Computed values

DFT (PBEsol) gives ordered ZnCuAs$_{0.75}$P$_{0.25}$ (I4mm, no. 107) a lowest optical-branch frequency at the BZ center (negative for an imaginary mode) of 30.15 cm^-1.
DFT (r2SCAN) gives Ga$_2$CuLiSe$_3$S (Cm, no. 8) a m$_e$* of 0.17 mₑ.